compound, method, direct hole Auger coefficient Cp (log10) [cm⁶/s], "min(ΔE_ΓX, ΔE_ΓL) [eV]"
−1.2%-strained GaIn3Sb4, "VASP (HSE06, coarse mesh)", -26.29, 0.217
−2%-strained In4As3P, VASP (mBJ), -28.10, 0.852